Simulation summary

- BaAlF$_5$ (barium pentafluoroaluminate) (P2$_1$2$_1$2$_1$), (0 0 1) surface, top layer 2 F, then Ba, from the bulk band edges: hybrid DFT (HSE06) electron affinity -1.17 eV
- RhF$_3$ (rhodium trifluoride) (R$\bar{3}$c), Rh vacancy: r2SCAN with HSE06 band edges (−/2−) double acceptor level above the valence band 2.17 eV, (−/2−) double acceptor level below the conduction band 0.97 eV, (2−/3−) triple acceptor level above the valence band 2.58 eV, (2−/3−) triple acceptor level below the conduction band 0.57 eV
- double perovskite calcium orthotellurate, O vacancy, 4e position (0.17, 0.18, 0.45), grown under conditions most conducive to this defect: r2SCAN with HSE06 band edges (remark: further charges may be stable) defect formation energy at mid-gap 1.69 eV
- rhombohedral BTO, Ta replacing Ti: r2SCAN with HSE06 band edges (remark: further charges may be stable) zero-phonon line energy E$_{ZPL}$ for capture of a hole by the defect with charge 0 3.53 eV, d$_{FC}$ (hole capture, initial charge state 0) 0.50 eV, avg. phonon energy (h⁺ capture at q = 0) 74 meV, lower limit on the Huang–Rhys factor for hole capture by a center of charge 0 6.7, classical activation barrier to radiationless hole capture at a centre of charge 0 4.59 eV, vertical emission energy for radiative hole capture by the 0 state 3.03 eV
- CaF$_2$ (calcium fluoride) (Fm$\bar{3}$m), interstitial Mg diffusion, fluorite-type, q=+2: DFT (r2SCAN) migration energy (E$_m$) for three-dimensional transport 2.09 eV
- TlH$_2$PO$_4$ (thallium dihydrogen phosphate) (P2$_1$/c), (1 0 0) surface, top layer half a layer of H, then O, from the bulk band edges: hybrid DFT (HSE06) VBM depth below vacuum 7.84 eV
- Eu$_3$Pd$_4$As$_4$ (0 1 0) (Pmmm), top layer EuPd$_3$As$_2$, then Eu$_2$PdAs$_2$: DFT (r2SCAN) electron work function 3.99 eV
- Sr$_4$RhTaO$_8$ (Cmmm), O vacancy, 4i position, fractional coordinates 0, 0.16, 0: r2SCAN with HSE06 band edges (remark: further charges may be stable) (2+/+) double donor level above the valence band 0.69 eV, (2+/+) double donor level below the conduction band 2.81 eV, (+/0) donor level above the valence band 1.45 eV, (+/0) donor level below the conduction band 2.04 eV
- monoclinic hafnia, defect pair of Lu replacing Hf and Mg replacing Hf: hybrid DFT (HSE06) E$_b$ (positive means attraction) for Lu$_{\mathrm{Hf}}^{-}$ + Mg$_{\mathrm{Hf}}^{2-}$ -> (Lu$_{\mathrm{Hf}}$-Mg$_{\mathrm{Hf}}$)$^{3-}$ -0.32 eV
- LiInP$_2$Se$_6$ (C2): r2SCAN+rVV10 formation energy from the elements -0.53 eV per atom
- LaCu7O12 (Im-3), (100) surface, ending in half a plane of O over 2 O and 4 Cu: DFT (r2SCAN) electron work function 6.32 eV
- HgCd$_2$S$_3$ (Cc), Ni replacing Cd, site 4a: 0.5 0.08 0.5: r2SCAN+rVV10 with HSE06 band edges emission linewidth at 300 K for electron capture by the +1 charge state 0.29 eV